Rb2MnPdCl6 (P4/mmm, #123) (transition: Néel) was studied in PBE force theorem, Monte Carlo, where its T_N (magnetic force theorem) equals 435 K.